hydroxylated monoclinic HfO2(-111) surface (2.3 terminal OH/nm², 2.3 bridging OH/nm²), C atom (bonded to 2 C and F) of intact adsorbed hexafluorobutadiene, coverage 0.76 per nm² by r2SCAN+rVV10 (remark: a bond of the surface opens) => shortest C–C bond length 1.33 angstrom, upper end of the C–C bond-length range 1.47 angstrom, length of the C–F bond 1.36 angstrom, Δz above the uppermost heavy atom of the adsorbate-free surface 1.8 angstrom
Ru(0001) with a quarter monolayer of atomic oxygen adsorbed at hcp hollows in a (2×2) arrangement, C atom (bonded to 3 C and Ru; one of 2 alike) of intact adsorbed tricarbonyl(2,3-dimethylbutadiene)ruthenium, coverage 0.99 per nm² by r2SCAN+rVV10 (remark: at best metastable, as a reacted form is lower) => shortest C–C bond length 1.43 angstrom, upper end of the C–C bond-length range 1.50 angstrom, length of the C–Ru bond 2.22 angstrom, Δz above the uppermost heavy atom of the adsorbate-free surface 3.3 angstrom
Si(100)-(2×1), with one H on each dimer atom, C atom (in C7H7O; bonded to 3 C) of reacted benzaldehyde (turned into C7H7O (with H from the slab, on Si)), coverage 0.85 per nm² by r2SCAN+rVV10 (remark: other products may be lower) => shortest C–C bond length 1.39 angstrom, upper end of the C–C bond-length range 1.50 angstrom, Δz above the uppermost heavy atom of the adsorbate-free surface 2.8 angstrom
H/Si0.5Ge0.5(100)-(2×1) with two H per dimer, one on each atom, C atom (in C7H7O; bonded to 3 C) of reacted benzaldehyde (turned into C7H7O (with H from the slab, on Si)), coverage 0.82 per nm² by r2SCAN+rVV10 (remark: one random arrangement of the alloy; other products may be lower) => shortest C–C bond length 1.39 angstrom, upper end of the C–C bond-length range 1.50 angstrom, Δz above the uppermost heavy atom of the adsorbate-free surface 3.0 angstrom
pristine (0001) facet of β-phase Si3N4, C atom (bonded to 2 C and O, and to N of the surface) of intact adsorbed acetylacetone (enol), coverage 0.67 per nm² by r2SCAN+rVV10 (remark: the surface is metastable, as it has a lower form; at best metastable, as a reacted form is lower) => shortest C–C bond length 1.52 angstrom, upper end of the C–C bond-length range 1.56 angstrom, length of the C–O bond 1.52 angstrom, adsorbate–substrate bond distance d(C–N) 1.44 angstrom, Δz above the uppermost heavy atom of the adsorbate-free surface 1.0 angstrom
a-SiO2 (4.1 OH/nm²), C atom (in a molecule with no bond to the surface; bonded to 2 C; one of 2 alike) of intact adsorbed 3-hexyne, coverage 0.69 per nm² by r2SCAN+rVV10 (remark: one small patch, and a learned potential made the glass; the surface is metastable, as it has a lower form) => shortest C–C bond length 1.21 angstrom, upper end of the C–C bond-length range 1.46 angstrom, Δz above the uppermost heavy atom of the adsorbate-free surface 1.3 angstrom